Computed values

crystal, symmetry, system, functional, remark, result
monoclinic Y5Te7, "C2/m, no. 12", -, r²SCAN, -, atomic volume 32.3 Å³ per atom
tetragonal Cu2MoSe4, "I-42m, no. 121", -, r2SCAN+D4, -, bulk modulus B 28 GPa
BaAg3Ga2, P6/mmm, "neutral Ba vacancy, Ba-rich", r²SCAN, -, energy of formation 1.99 eV
orthorhombic Ni2CrS4, "Imma, no. 74", (011) facet, r²SCAN, -, workfunction 5.20 eV
alpha-Ga4GeO8, "C2/m, no. 12", -, r²SCAN, -, volumetric mass density 5.61 g/cc; energy relative to competing phases 1 meV/atom; crystal binding energy relative to isolated atoms 4.90 eV per atom
rhombohedral SmGaTe2, "R-3m, no. 166", -, r2SCAN+rVV10, -, bulk modulus B 34 GPa
high-temperature Ba3Y(BO3)3, -, -, r²SCAN, -, modulus of rigidity (G) 38 GPa; tensile modulus 98 GPa
monoclinic Sr2MnSn2O8, "C2/m, no. 12", -, r2SCAN+rVV10, -, modulus of rigidity (G) 50 GPa; tensile modulus 131 GPa
tetragonal LiSc4Pt3, "I4/mmm, no. 139", (112) facet, r²SCAN, -, workfunction 3.06 eV
tetragonal sodium erbium fluoride, "I41/amd, no. 141", -, r²SCAN, 4f moments left out, magnetic moment 0.00 μ_B/atom
monoclinic Sr8Hf7VN16, "C2/m, no. 12", -, r2SCANh, -, atomic volume 14.0 Å³ per atom
Mg2Si, Fm-3m, -, the Wannier-Mott model (on r2SCAN's masses and permittivity), by the Wannier-Mott model, calculated exciton binding energy included in the optical gap 0.01 eV